Simulation summary

When a neutral missing Ti atom (v_Ti) in cubic TiRh7 (Fm-3m) (in the titanium-rich limit, using a cell of 32 atoms) is calculated with r2SCAN meta-GGA (remark: doubtful), the defect formation energy is 3.70 eV.